DFT results

* O vacancy with added 2 F near the interface of SiO2 on the polar faces of 4H-SiC, 0.7 Å into a-SiO2 from interface 2, SiO2/4H-SiC(000-1) (C face): hybrid DFT (HSE06) (remark: one site in one model; the defect moves or rebonds away from this site; its depth differs with its charge; not checked against measurements) energy required to remove 2 F as free atoms, with the charge staying at -2 10.50 eV
* O-deficient site (V_O) with 2 F added, close to the a-La2O3/a-SiO2 interface, d_int = 1.8 Å (in a-La2O3, from interface #1): HISS (remark: one site in one model; a nearby site is lower; a lower state of another sort isn't counted; includes a wider rearrangement of the stack; not checked against measurements) energy required to remove 2 F as free atoms, with the charge staying at +1 11.43 eV